Computed values

According to r²SCAN+rVV10, intermetallic Sr2Mg12Pd7 [P-6] has a net magnetic moment μ of 0.00 μ_B/atom.

At the r²SCAN+rVV10 level, La4IrTe3 (lanthanum iridium telluride) [Cmmm] shows a shear modulus G of 27 GPa and a Young's modulus of 70 GPa.

At the HSE06 with spin-orbit coupling where it matters, at 300 K level, TiSn9O20 (titanium tin oxide) [C2/m] shows an electron density-of-states effective mass (HSE06) of 0.27 m_0.

According to r²SCAN+rVV10, interstitial Cu in Hg3BeTe4 [P-43m] (remark: may include the filling of a band) has a binding energy Eb of one inserted Cu atom of -1.52 eV.